Relaxed structures from a DFT study of Au on Si's site next to In on Si's site in Si (Fd-3m)

They can include metastable forms and reference structures, such as a clean host or a free molecule. Learned potentials proposed many of the starting structures, and made any amorphous part.

A periodic cell (AuInSi254, net moment 2 μB), relaxed in HSE06:
256
Lattice="-10.8781 10.8781 10.8781 10.8781 -10.8781 10.8781 10.8781 10.8781 -10.8781" pbc="T T T"
Si 9.518 9.519 -9.515
Si 10.881 8.162 -8.157
Si 8.158 10.878 -8.156
Si 9.524 6.805 -6.796
Si 6.8 9.518 -6.795
Si 10.875 5.44 -5.434
Si 8.159 8.156 -5.434
Si 13.595 8.158 -5.437
Si 10.877 10.876 -5.437
Si 8.157 13.595 -5.44
Si 5.439 16.314 -5.439
Si 6.794 6.791 -4.083
Si 12.236 6.802 -4.073
Si 4.082 9.518 -4.077
Si 9.52 9.517 -4.073
Si 6.795 12.237 -4.082
Si 4.079 14.954 -4.078
Si 10.875 2.724 -2.719
Si 16.314 2.718 -2.72
Si 2.717 5.449 -2.71
Si 8.159 5.44 -2.719
Si 13.598 5.434 -2.725
Si 5.443 8.157 -2.718
Si 10.886 8.167 -2.705
Si 2.722 10.878 -2.72
Si 8.153 10.879 -2.725
Si 5.437 13.595 -2.721
Si 2.72 16.291 -2.694
Si 4.079 1.36 -1.359
Si 9.523 1.363 -1.354
Si 14.954 1.361 -1.358
Si 1.361 4.08 -1.357
Si 6.795 4.076 -1.368
Si 12.236 4.086 -1.357
Si 17.676 4.074 -1.362
Si 4.082 6.805 -1.354
Si 9.521 6.802 -1.356
Si 14.961 6.79 -1.369
Si 1.362 9.519 -1.359
Si 6.805 9.517 -1.357
Si 4.08 12.236 -1.358
Si 9.508 12.242 -1.369
Si 6.793 14.958 -1.362
Si 1.356 20.394 -1.358
Si 20.381 1.356 -1.344
Si 1.359 14.941 -1.344
Si 4.075 17.662 -1.343
Si -0.001 -0.001 0.003
Si 5.439 0.003 0.001
Si 10.88 0.002 0.003
Si 16.306 0.002 0.01
Si 2.722 2.721 0.001
Si 8.159 2.725 -0.002
Si 13.595 2.722 -0.001
Si 19.029 2.719 0.01
Si 0.003 5.438 0.002
Si 5.443 5.44 -0.002
Si 16.32 5.433 -0.003
Si 10.886 5.454 0.009
Si 2.72 8.162 0.003
Si 8.172 8.167 0.009
Si 0.002 10.878 0
Si 5.441 10.876 -0.001
Si 2.721 13.588 0.01
Si 8.151 13.602 -0.003
Si 0.002 16.317 0.004
Si 5.437 16.311 0.01
Si 4.075 -1.354 1.359
Si 9.518 -1.357 1.36
Si 14.953 -1.36 1.365
Si 1.364 1.356 1.359
Si 6.8 1.364 1.359
Si 12.239 1.362 1.361
Si 17.671 1.358 1.367
Si -1.344 4.062 1.36
Si 4.082 4.082 1.359
Si 9.521 4.086 1.358
Si 14.957 4.079 1.359
Si 1.362 6.799 1.36
Si 6.804 6.802 1.358
Si 12.25 6.818 1.373
Si -1.358 9.516 1.357
Si 4.081 9.52 1.361
Si 9.536 9.532 1.372
Si 1.359 12.234 1.365
Si 6.798 12.238 1.359
Si -1.357 14.958 1.361
Si 4.077 14.952 1.367
Si 1.36 17.678 1.363
Si 5.428 -2.709 2.721
Si 10.877 -2.716 2.719
Si 16.317 -2.718 2.722
Si 2.719 0.001 2.721
Si 8.158 0.003 2.719
Si 13.597 0.001 2.72
Si 0.01 2.709 2.722
Si 5.437 2.718 2.719
Si 10.877 2.722 2.718
Si 16.314 2.721 2.722
Si -2.694 5.412 2.721
Si 2.722 5.439 2.719
Si 8.153 5.434 2.72
Si 13.599 5.438 2.721
Si 0.002 8.158 2.719
Si 5.441 8.158 2.718
Si 10.876 8.158 2.747
Si -2.714 10.877 2.719
Si 2.72 10.879 2.72
Si 8.156 10.88 2.721
Si 0.001 13.599 2.722
Si 5.439 13.595 2.722
Si -2.71 16.328 2.717
Si 2.718 16.318 2.722
Si 4.076 -4.077 4.081
Si 9.502 -4.063 4.076
Si 14.957 -4.078 4.08
Si 1.361 -1.358 4.081
Si 6.793 -1.352 4.078
Si 12.242 -1.36 4.075
Si -1.359 1.357 4.081
Si 4.079 1.36 4.079
Si 9.519 1.361 4.077
Si 14.957 1.36 4.079
Si -4.078 4.076 4.079
Si 1.367 4.074 4.078
Si 6.795 4.076 4.078
Si 12.236 4.079 4.079
Si -1.343 6.783 4.076
Si 4.08 6.8 4.077
Si 9.508 6.789 4.083
Si 14.958 6.795 4.08
Si -4.046 9.477 4.067
Si 1.359 9.524 4.075
Si 6.798 9.518 4.079
Si -1.359 12.238 4.079
Si 4.078 12.238 4.079
Si 9.514 12.238 4.08
Si 1.359 14.96 4.083
Si 12.163 9.444 4.242
Si 10.855 -5.414 5.445
Si 8.151 -2.709 5.438
Si 13.599 -2.718 5.44
Si 5.436 0.002 5.44
Si 10.888 0.002 5.429
Si 16.315 -0.001 5.438
Si 2.721 2.717 5.44
Si 8.157 2.718 5.437
Si 13.599 2.721 5.436
Si 0.01 5.432 5.439
Si 5.437 5.438 5.437
Si 10.875 5.433 5.443
Si -2.695 8.136 5.445
Si 2.721 8.169 5.429
Si 8.151 8.156 5.443
Si 0.001 10.88 5.44
Si 5.439 10.881 5.437
Si -2.729 13.59 5.431
Si 2.718 13.597 5.438
Si 8.155 13.598 5.439
Si 5.436 16.316 5.438
Si 13.591 8.102 5.493
Si -5.381 10.754 5.498
Si 10.821 10.872 5.494
Si 9.513 -6.798 6.8
Si 14.943 -6.798 6.8
Si 6.798 -4.081 6.794
Si 12.239 -4.075 6.799
Si 4.079 -1.36 6.799
Si 9.534 -1.359 6.782
Si 1.358 1.36 6.799
Si 6.8 1.36 6.796
Si 12.245 1.358 6.793
Si -1.362 4.079 6.794
Si 4.079 4.081 6.796
Si 9.516 4.074 6.799
Si -4.079 6.795 6.8
Si 1.359 6.815 6.782
Si 6.793 6.797 6.799
Si 12.232 6.758 6.838
Si -6.812 9.477 6.832
Si -1.357 9.52 6.799
Si 4.077 9.526 6.793
Si 9.476 9.513 6.838
Si -4.079 12.225 6.8
Si 1.358 12.242 6.801
Si 6.795 12.238 6.801
Si -1.369 14.954 6.795
Si 4.078 14.955 6.796
Si 8.184 0.002 8.132
Si 2.72 5.465 8.132
Si -5.447 13.591 8.149
Si 10.855 -8.152 8.183
Si 8.156 -5.438 8.159
Si 5.442 -2.722 8.152
Si 10.881 -2.717 8.158
Si 2.721 0.001 8.158
Si -0.004 2.723 8.152
Si 5.439 2.72 8.156
Si 10.888 2.719 8.151
Si -2.719 5.437 8.159
Si 8.159 5.44 8.157
Si -5.434 8.136 8.183
Si 0.002 8.162 8.158
Si 5.437 8.169 8.152
Si 10.873 8.154 8.165
Si -8.16 10.878 8.163
Si -2.71 10.876 8.168
Si 2.718 10.881 8.158
Si 8.131 10.879 8.184
Si 9.524 -4.082 9.515
Si 6.837 -1.365 9.477
Si 1.372 -1.347 9.537
Si 4.079 1.36 9.515
Si 9.534 1.356 9.503
Si 1.353 4.119 9.477
Si 6.799 4.08 9.514
Si -1.363 6.805 9.516
Si 4.075 6.816 9.503
Si 9.515 6.796 9.525
Si -4.08 9.52 9.521
Si 1.36 9.522 9.519
Si 6.781 9.518 9.535
Si 5.493 -0.006 10.821
Si 2.713 2.774 10.822
Si 2.746 -2.72 10.878
Si 8.165 -2.724 10.873
Si -0.002 0.028 10.877
Si 8.183 2.725 10.856
Si -0.006 5.446 10.874
Si 5.445 5.464 10.856
Si -8.16 8.159 10.881
Si -2.721 8.163 10.88
Si 2.718 8.162 10.878
Si 8.157 8.161 10.882
Si 6.838 -4.121 12.233
Si 4.242 -1.434 12.164
Si 6.832 1.347 12.197
Si 1.284 1.523 12.163
Si -1.403 4.119 12.232
Si 4.066 4.113 12.197
Si -4.097 6.816 12.238
Si 1.356 6.801 12.235
Si 6.799 6.803 12.239
Si 5.499 2.781 13.473
Si 5.493 -2.776 13.593
In 2.706 -0.012 13.585
Si -0.058 2.774 13.592
Si 2.718 5.445 13.597
Si -2.747 5.466 13.599
Si 1.318 4.113 14.945
Si 6.8 4.082 14.944
Si -4.083 4.081 14.957
Au 4.295 1.575 15.171
Si 5.431 5.43 16.31
Si 2.596 2.776 16.374
Si 1.318 1.348 17.71

A periodic cell (AuInSi254), relaxed in HSE06:
256
Lattice="-10.8781 10.8781 10.8781 10.8781 -10.8781 10.8781 10.8781 10.8781 -10.8781" pbc="T T T"
Si 9.526 9.527 -9.521
Si 10.894 8.175 -8.161
Si 8.163 10.881 -8.16
Si 9.541 6.826 -6.796
Si 6.802 14.947 -6.791
Si 10.879 5.441 -5.44
Si 5.441 5.454 -5.438
Si 8.149 8.165 -5.449
Si 5.447 10.878 -5.429
Si 5.44 16.273 -5.403
Si 4.081 4.095 -4.075
Si 9.518 4.079 -4.079
Si 6.798 6.808 -4.077
Si 12.236 6.797 -4.077
Si 4.08 9.521 -4.075
Si 9.502 9.521 -4.093
Si 6.813 12.234 -4.061
Si 4.08 14.926 -4.05
Si 16.319 2.722 -2.719
Si 8.152 5.437 -2.722
Si 13.594 5.422 -2.728
Si 5.439 8.163 -2.715
Si 10.847 8.157 -2.745
Si 2.719 10.876 -2.714
Si 8.179 10.874 -2.696
Si 5.446 13.578 -2.697
Si 2.721 16.287 -2.696
Si 6.792 4.075 -1.364
Si 12.231 4.064 -1.365
Si 4.078 6.802 -1.358
Si 9.513 6.792 -1.361
Si 14.931 6.784 -1.357
Si 1.357 9.518 -1.356
Si 6.801 9.517 -1.352
Si 12.2 9.51 -1.392
Si 4.079 12.226 -1.346
Si 1.361 14.941 -1.342
Si 13.437 8.058 -0.061
Si 16.313 0.003 0.004
Si 2.715 2.72 -0.008
Si 8.135 2.696 -0.007
Si 13.595 2.713 -0.002
Si 5.435 5.438 -0.003
Si 10.834 5.384 -0.008
Si 16.305 5.444 0.013
Si 2.717 8.158 0.002
Si 8.161 8.156 0.002
Si -0.001 10.877 0.004
Si 5.442 10.874 0.009
Si 2.722 13.587 0.014
Si 0.021 16.334 0.001
Si 14.954 -1.354 1.363
Si 6.781 1.344 1.357
Si 1.363 1.357 1.356
Si 12.233 1.356 1.356
Si 17.682 1.36 1.357
Si 9.484 4.041 1.359
Si -1.355 4.071 1.359
Si 4.074 4.076 1.356
Si 14.955 4.068 1.363
Si 12.171 6.722 1.359
Si 1.356 6.794 1.356
Si 6.796 6.793 1.36
Si -1.361 9.517 1.363
Si 4.078 9.516 1.361
Si 9.522 9.504 1.378
Si 1.358 12.232 1.368
Si 6.801 12.236 1.367
Si -1.328 14.989 1.363
Si 4.081 14.96 1.36
Si 1.374 17.689 1.36
Si 10.87 -2.714 2.721
Si 16.315 -2.71 2.719
Si 2.719 -0.005 2.718
Si 8.151 -0.004 2.719
Si 13.596 0.001 2.722
Si 0.004 2.715 2.718
Si 5.416 2.699 2.716
Si 10.872 2.709 2.718
Si 16.322 2.713 2.721
Si -2.712 5.425 2.724
Si 2.716 5.437 2.716
Si 8.11 5.388 2.716
Si 13.592 5.421 2.72
Si 10.778 8.035 2.719
Si -0.002 8.153 2.72
Si 5.439 8.16 2.715
Si 2.719 10.873 2.722
Si 8.161 10.874 2.723
Si 0.003 13.601 2.722
Si 5.441 13.602 2.721
Si 2.723 16.32 2.721
Si -2.682 16.36 2.715
Si 4.082 -4.081 4.083
Si 9.511 -4.072 4.085
Si 14.958 -4.066 4.083
Si 1.367 -1.355 4.084
Si 6.794 -1.361 4.082
Si 12.236 -1.358 4.079
Si 17.674 -1.353 4.074
Si 4.067 1.35 4.083
Si -1.355 1.359 4.081
Si 9.514 1.353 4.077
Si 14.963 1.357 4.084
Si 6.765 4.048 4.08
Si 1.358 4.078 4.079
Si 12.233 4.066 4.083
Si 9.447 6.721 4.093
Si 14.945 6.737 4.136
Si -1.362 6.796 4.083
Si 4.075 6.806 4.068
Si 12.1 9.312 4.113
Si -4.047 9.525 4.115
Si 1.357 9.515 4.078
Si 6.798 9.515 4.081
Si -1.36 12.239 4.078
Si 4.08 12.237 4.075
Si 9.532 12.215 4.086
Si -4.025 15.023 4.088
Si 1.363 14.959 4.08
Si 5.441 -5.437 5.447
Si 10.872 -5.426 5.445
Si 2.72 -2.721 5.443
Si 8.149 -2.717 5.449
Si 13.594 -2.713 5.444
Si 0.002 0.001 5.442
Si 5.434 -0.002 5.442
Si 10.878 -0.001 5.437
Si -2.712 2.713 5.447
Si 2.715 2.72 5.44
Si 8.154 2.711 5.435
Si 13.6 2.711 5.443
Si 0 5.436 5.443
Si 10.867 5.416 5.446
Si 5.432 5.45 5.423
Si 8.147 8.148 5.442
Si 2.72 8.161 5.436
Si 10.862 10.821 5.442
Si -0.001 10.876 5.437
Si 5.441 10.882 5.437
Si -2.72 13.602 5.434
Si 2.72 13.593 5.434
Si 13.569 8.093 5.472
Si -2.697 8.161 5.466
Si 9.517 -6.797 6.798
Si 6.788 -4.071 6.818
Si 12.232 -4.071 6.806
Si 4.077 -1.361 6.805
Si 9.521 -1.358 6.795
Si 1.363 1.357 6.806
Si 6.799 1.358 6.795
Si 12.24 1.354 6.799
Si -1.356 4.075 6.808
Si 4.074 4.104 6.775
Si 9.512 4.064 6.804
Si -4.081 6.795 6.799
Si 1.357 6.806 6.796
Si 6.788 6.798 6.8
Si 12.224 6.753 6.834
Si -1.345 9.519 6.816
Si 4.078 9.524 6.793
Si 9.494 9.506 6.82
Si -4.108 12.243 6.77
Si 1.359 12.234 6.793
Si 6.802 12.239 6.799
Si 4.079 14.948 6.792
Si 5.447 2.762 8.116
Si -5.452 8.167 8.133
Si -2.739 10.876 8.139
Si 8.154 -5.438 8.163
Si 13.593 -5.431 8.161
Si 5.424 -2.71 8.186
Si 10.869 -2.717 8.167
Si 2.725 0.001 8.168
Si 8.166 0 8.153
Si 0.009 2.715 8.173
Si 10.884 2.713 8.159
Si -2.719 5.437 8.164
Si 8.162 5.446 8.154
Si 2.724 5.453 8.152
Si 0.009 8.159 8.171
Si 5.436 8.169 8.153
Si 10.874 8.151 8.164
Si 2.719 10.88 8.156
Si 8.145 10.877 8.169
Si -5.447 13.598 8.152
Si -0.005 13.588 8.151
Si 6.792 -6.791 9.525
Si 12.232 -6.803 9.507
Si 9.502 -4.073 9.529
Si 6.799 -1.332 9.523
Si 4.099 1.417 9.464
Si 9.527 1.36 9.515
Si -4.073 4.075 9.526
Si 1.361 4.1 9.513
Si 6.806 4.092 9.512
Si -6.798 6.801 9.509
Si -1.361 6.799 9.522
Si 4.078 6.818 9.511
Si 9.519 6.8 9.524
Si -4.091 9.515 9.505
Si 1.363 9.523 9.523
Si 6.79 9.522 9.526
Si -6.806 12.235 9.509
Si -1.376 12.233 9.505
Si 4.08 12.237 9.516
Si -1.329 1.356 9.557
Si 5.516 0.163 10.814
Si 8.161 -8.157 10.872
Si 10.872 -5.441 10.872
Si 8.137 -2.71 10.894
Si 0.055 -0.019 10.933
Si -2.711 2.715 10.891
Si 2.77 2.767 10.855
Si 8.211 2.767 10.866
Si -5.437 5.441 10.875
Si 0.003 5.444 10.885
Si 5.457 5.476 10.859
Si -8.152 8.163 10.871
Si -2.727 8.16 10.872
Si 2.719 8.167 10.881
Si 8.164 8.171 10.878
Si -5.449 10.871 10.869
Si -0.01 10.877 10.872
In 4.088 -1.373 12.215
Si 1.431 1.439 12.228
Si 6.868 1.427 12.22
Si -1.35 4.076 12.243
Si 4.105 4.136 12.224
Si -4.076 6.795 12.237
Si 1.357 6.811 12.241
Si 6.81 6.82 12.239
Si -6.797 9.514 12.236
Si -1.368 9.519 12.234
Si 6.794 -4.088 12.262
Si 8.159 0.005 13.591
Si 0.02 2.719 13.622
Si 5.539 2.834 13.554
Si -2.715 5.437 13.604
Si 2.723 5.458 13.597
Si -5.438 8.155 13.599
Si 5.502 -2.809 13.76
Au 2.51 0.102 13.939
Si 4.165 1.537 14.868
Si -4.075 4.078 14.964
Si 1.364 4.105 14.965
Si 5.395 0.014 16.254
Si -2.709 2.713 16.314
Si 2.73 2.74 16.303
Si 4.053 -1.356 17.639
Si 1.365 1.338 17.637
Si 2.715 -0.001 19.022
Si 0.01 2.708 19.011
Si 1.36 -1.36 20.389
Si -1.356 1.362 20.385
Si 0.003 0.005 21.748

A periodic cell (AuInSi254, charge -1, net moment 1 μB), relaxed in HSE06:
256
Lattice="-10.8781 10.8781 10.8781 10.8781 -10.8781 10.8781 10.8781 10.8781 -10.8781" pbc="T T T"
Si 9.519 9.517 -9.517
Si 10.877 8.157 -8.156
Si 9.521 6.797 -6.792
Si 9.516 12.236 -6.805
Si 6.802 14.95 -6.792
Si 5.445 5.436 -5.438
Si 10.887 5.448 -5.423
Si 8.155 8.16 -5.443
Si 5.437 10.875 -5.438
Si 8.16 13.592 -5.437
Si 5.445 16.258 -5.378
Si 4.081 4.079 -4.08
Si 9.52 4.081 -4.078
Si 6.806 6.797 -4.076
Si 12.253 6.812 -4.06
Si 4.079 9.515 -4.075
Si 9.513 9.519 -4.087
Si 6.796 12.233 -4.076
Si 4.078 14.916 -4.036
Si 5.445 2.721 -2.723
Si 10.887 2.736 -2.711
Si 2.72 5.439 -2.72
Si 13.63 5.443 -2.716
Si 8.178 5.45 -2.709
Si 5.442 8.156 -2.719
Si 10.888 8.193 -2.717
Si 2.717 10.864 -2.705
Si 8.157 10.88 -2.72
Si 5.439 13.572 -2.69
Si 2.719 16.313 -2.712
Si 4.08 1.365 -1.362
Si 9.521 1.367 -1.362
Si 6.806 4.084 -1.362
Si 4.079 6.799 -1.36
Si 1.351 9.513 -1.352
Si 6.802 9.517 -1.359
Si 1.359 14.957 -1.355
Si 6.784 14.97 -1.354
Si 12.253 4.1 -1.347
Si 9.547 6.814 -1.345
Si 4.076 12.221 -1.341
Si 5.437 0.001 -0.001
Si 10.878 0.003 -0.002
Si 16.315 0.002 -0.001
Si 2.718 2.723 -0.002
Si 8.154 2.716 0.001
Si 13.601 2.72 0.003
Si 5.442 5.44 -0.003
Si 10.888 5.442 0.034
Si 2.717 8.158 -0.001
Si 8.165 8.162 0.002
Si 5.442 10.87 0.008
Si 2.715 13.594 0.006
Si 0.005 16.324 0.003
Si 5.428 16.325 0.004
Si 4.081 -1.36 1.36
Si 9.519 -1.358 1.358
Si 14.959 -1.359 1.359
Si 1.367 1.355 1.358
Si 6.795 1.358 1.358
Si 12.238 1.36 1.359
Si 17.677 1.358 1.359
Si -1.347 4.064 1.36
Si 4.079 4.084 1.356
Si 9.513 4.072 1.36
Si 14.956 4.079 1.364
Si 1.351 6.807 1.354
Si 6.802 6.801 1.357
Si 4.076 9.518 1.358
Si 9.528 9.519 1.36
Si 1.35 12.238 1.364
Si 6.8 12.238 1.362
Si -1.353 14.968 1.359
Si 4.076 14.956 1.363
Si 1.363 17.681 1.362
Si 12.182 6.73 1.52
Si 5.437 -2.72 2.721
Si 16.315 -2.721 2.72
Si 2.723 -0.002 2.72
Si 8.155 -0.002 2.717
Si 13.601 0.001 2.717
Si 19.033 -0.002 2.717
Si 0.009 2.712 2.716
Si 5.437 2.721 2.716
Si 10.874 2.711 2.723
Si 16.317 2.718 2.722
Si -2.703 5.418 2.722
Si 8.157 5.439 2.72
Si 2.717 5.454 2.705
Si -0.011 8.163 2.718
Si 5.442 8.167 2.711
Si 2.714 10.876 2.717
Si 8.165 10.878 2.719
Si -0.013 13.595 2.725
Si 5.438 13.596 2.72
Si -2.718 16.315 2.724
Si 2.715 16.314 2.723
Si 13.59 5.377 2.787
Si 10.835 8.15 2.775
Si 14.959 -4.081 4.084
Si 1.36 -1.36 4.079
Si 6.799 -1.361 4.077
Si 12.246 -1.361 4.073
Si 17.674 -1.361 4.077
Si 4.08 1.363 4.075
Si 9.516 1.354 4.077
Si 14.958 1.356 4.082
Si 12.23 4.032 4.121
Si 1.358 4.098 4.059
Si 6.796 4.083 4.074
Si -1.361 6.797 4.082
Si 4.076 6.819 4.062
Si 9.482 6.797 4.116
Si 1.35 9.523 4.079
Si 6.8 9.522 4.079
Si 12.229 9.511 4.092
Si -1.389 12.224 4.065
Si 4.076 12.234 4.075
Si 1.352 14.956 4.085
Si 4.078 17.674 4.08
Si 14.95 6.704 4.172
Si 2.723 -2.716 5.439
Si 8.184 -2.719 5.415
Si 13.596 -2.721 5.442
Si -0.004 0.004 5.43
Si 5.44 0.003 5.437
Si 10.888 -0.003 5.431
Si 8.16 2.723 5.432
Si 2.72 2.751 5.408
Si 0.001 5.443 5.437
Si 10.874 5.434 5.447
Si 5.439 5.469 5.413
Si 13.596 8.147 5.449
Si 2.715 8.165 5.435
Si -0.013 10.884 5.436
Si 5.438 10.879 5.437
Si -2.723 13.597 5.438
Si 2.719 13.593 5.434
Si 13.598 2.689 5.47
Si -2.71 8.157 5.453
Si 8.137 8.163 5.463
Si 10.874 10.875 5.45
Si 9.522 -6.798 6.799
Si 6.831 -4.077 6.764
Si 12.233 -4.078 6.804
Si 4.078 -1.355 6.798
Si 9.532 -1.359 6.783
Si 12.236 1.34 6.817
Si 1.352 1.402 6.751
Si 6.802 1.368 6.79
Si -1.363 4.085 6.797
Si 4.078 4.123 6.757
Si 9.515 4.078 6.804
Si -4.077 6.794 6.807
Si 1.359 6.805 6.798
Si 6.784 6.805 6.81
Si 12.233 6.796 6.807
Si -6.8 9.516 6.798
Si -1.354 9.518 6.808
Si 4.076 9.522 6.797
Si 9.512 9.519 6.808
Si -4.086 12.231 6.789
Si 1.352 12.244 6.797
Si 6.801 12.236 6.797
Si 4.081 14.949 6.79
Si 5.493 -2.713 8.113
Si 8.176 0.003 8.136
Si 2.712 0.068 8.096
Si 5.445 2.782 8.098
Si 8.159 -5.44 8.157
Si 10.868 -2.721 8.164
Si -0.004 2.728 8.153
Si 10.879 2.718 8.162
Si -2.72 5.441 8.166
Si 2.719 5.446 8.154
Si 8.158 5.447 8.16
Si -5.438 8.16 8.16
Si 0.005 8.162 8.165
Si 5.428 8.163 8.166
Si 10.877 8.159 8.164
Si -8.155 10.879 8.158
Si -2.718 10.884 8.156
Si 2.715 10.882 8.155
Si 8.156 10.877 8.164
Si 5.444 13.595 8.157
Si 1.304 -1.199 9.449
Si 4.072 1.453 9.422
Si 6.831 -6.833 9.52
Si 12.233 -6.793 9.519
Si 4.239 -4.145 9.452
Si 9.493 -4.067 9.53
Si 6.802 -1.327 9.491
Si -1.396 1.396 9.516
Si 9.517 1.363 9.516
Si 1.355 4.088 9.515
Si 6.801 4.088 9.513
Si -6.802 6.803 9.519
Si -1.36 6.803 9.521
Si 4.076 6.8 9.522
Si 9.518 6.802 9.522
Si -9.512 9.516 9.518
Si -4.079 9.523 9.517
Si 1.363 9.521 9.521
Si 6.795 9.519 9.522
Si 4.078 12.239 9.515
Si 5.422 0.114 10.725
Si 8.183 -8.182 10.878
Si 5.493 -5.484 10.884
Si 10.868 -5.433 10.876
In 2.733 -2.705 10.892
Si 8.118 -2.706 10.89
Si 10.867 -0.001 10.882
Si -0.043 0.056 10.87
Si -2.741 2.744 10.882
Si 2.719 2.729 10.866
Si 8.169 2.735 10.876
Si -0.001 5.445 10.878
Si 5.44 5.44 10.879
Si -8.157 8.161 10.88
Si -2.722 8.162 10.878
Si 2.721 8.161 10.88
Si 8.156 8.159 10.882
Si -10.869 10.869 10.88
Si 9.5 -1.359 12.238
Si 1.352 1.372 12.231
Si 6.786 1.364 12.19
Si -1.366 4.089 12.238
Si 4.078 4.078 12.235
Si -4.083 6.803 12.238
Si 1.366 6.799 12.235
Si 6.799 6.798 12.242
Si 6.801 -4.105 12.269
Au 4.418 -1.171 12.425
Si 2.669 0.001 13.6
Si 8.113 -0.015 13.582
Si -0.003 2.73 13.593
Si 5.437 2.706 13.582
Si -2.722 5.445 13.596
Si 2.724 5.439 13.598
Si 0.01 8.16 13.588
Si 5.421 -2.871 13.712
Si 4.071 1.344 14.941
Si -1.344 6.798 14.942
Si 6.786 -1.406 14.962
Si -1.352 1.359 14.956
Si -4.077 4.078 14.954
Si 1.364 4.078 14.956
Si 6.792 4.07 14.95
Si 5.437 -0.015 16.303
Si -2.716 2.718 16.316
Si 2.726 2.716 16.313
Si -5.434 5.438 16.314
Si 0.005 5.438 16.315
Si 1.364 1.359 17.675
Si 0.005 2.718 19.035
Si -1.344 1.345 20.395
